DFT results

compound & space group & case & functional & lowest q = 0 optical phonon frequency ν$_{opt}$ (minus sign if imaginary) [cm^-1] \\
\hline
rutile SnO$_{2}$ & - & +0.75% uniaxial strain parallel to [100] & DFT-PBE & 111.9 \\
C & - & atomically thin sheet, under an in-plane biaxial strain of -0.8% & WC & 875.2 \\
Cd2ZnS2Se & P3m1 & - & DFT-PBE & 40.28 \\
CaGeCS & Pmm2, #25 & - & DFT-PBE & 88.66 \\
Zn$_{2}$SiGeSb$_{4}$ & Pc, #7 & - & MACE-MPA-0 (machine-learned potential) & 36.93 \\
GeSi$_{3}$ & Fmm2, #42 & -1% uniaxial strain parallel to [001] & GFN1-xTB (tight binding) & 100.8 \\
NiTe & P6$_{3}$/mmc, #194 & keeping the CrTe lattice & DFT-PBEsol & 65.83 \\
Ti$_{4}$Cu$_{5}$Ni & P4/mmm, #123 & - & EAM (force field) & 76.12 \\
InSbSe2Te & R3m & - & PET-OMAD-S+D3(BJ) (machine-learned potential) & 61.42 \\
4H-SiC & - & at 2.5 GPa & DFT-PBEsol & 189.1 \\
SrSnS$_{2}$ & P2$_{1}$/c, #14 & - & SevenNet-0 (machine-learned potential) & 25.08 \\
CsO & Immm, #71 & keeping the RbO lattice & DFT-r2SCAN & 93.66 \\
TaVCN & P3m1, #156 & - & DFT-PBEsol & 194.1 \\
SnSe2 & P42/mnm & - & PET-OMat-S+D3(BJ) (machine-learned potential) & -64.83 \\
Pb$_{2}$SeTe & R-3m, #166 & at 0.5 GPa & DFT-PBEsol & 50.72 \\
NbW$_{3}$S$_{7}$Se & P3m1, #156 & - & GFN1-xTB (tight binding) & 12.20 \\
MgPbCSe & R3m, #160 & - & DFT (LDA) & 75.42 \\
HfRh$_{3}$ & Pm-3m, #221 & at 20 GPa & DFT-PBEsol & 159.9 \\
PbGe$_{2}$Se$_{3}$ & P-3m1, #164 & - & DFT-PBE & -73.12 \\
C15 LaAl$_{2}$ & - & at 1.5 GPa & DFT-PBEsol & 108.7 \\
KCaZrBiO$_{6}$ & F-43m, #216 & keeping the KCaZrNbO$_{6}$ lattice & SevenNet-l3i5 (machine-learned potential) & -223.4 \\
Al$_{2}$AsSb & R3m, #160 & biaxial ε$_{∥}$ = -0.75%, (0001) plane & DFT (LDA) & 55.80 \\
WO3 & P4/nmm & -0.75% biaxial strain in the (001) plane & PET-OMat-S (machine-learned potential) & -83.66 \\
beta-TaNO & - & -2.4% uniaxial strain parallel to [001] & CHGNet 0.3.0 (machine-learned potential) & 97.54 \\